Computed values

Q: What does HSE06 give for Sc5SbS5Cl8 [Pm]?
A: The calculated smallest direct gap is 2.90 eV.

Task: estimate the HSE06 result for cotunnite-type barium dichloride.
Answer: calculated smallest direct gap 6.30 eV

Task: estimate the HSE06 result for Na2Ca3Sb4 [P2_1/c].
Answer: calculated smallest direct gap 1.20 eV

Q: What does HSE06 give for KBa2IO6 [Fm-3m]?
A: The calculated smallest direct gap is 4.97 eV.

Task: estimate the HSE06 result for Ag2In2Te3S [C2].
Answer: calculated smallest direct gap 1.06 eV, crystal density 5.65 g/cm3 and energy relative to competing phases 17 meV/atom

Q: What does HSE06 give for strontium metaborate [C2/c]?
A: The calculated smallest direct gap is 6.92 eV.

Q: What does r2SCAN+rVV10 give for CuTaW2S6 [P6_3/mcm]?
A: The calculated smallest direct gap is 0.92 eV.

Q: What does HSE06 give for half-Heusler LiAlSi?
A: The calculated smallest direct gap is 2.29 eV, the crystal density is 2.00 g/cm3 and the energy relative to competing phases is -110 meV/atom.

Task: estimate the r2SCAN result for InNbO3 [R3].
Answer: calculated smallest direct gap 0.89 eV

Task: estimate the HSE06 result for LiScZrO4 [P4_322].
Answer: calculated smallest direct gap 5.32 eV

Task: estimate the r2SCAN+U+rVV10 result for KLiMn2O4 [P2_1/m].
Answer: calculated smallest direct gap 2.24 eV

Q: What does HSE06 give for lutetium oxide chloride [R-3m]?
A: The calculated smallest direct gap is 6.43 eV, the crystal density is 6.21 g/cm3 and the energy relative to competing phases is -82 meV/atom.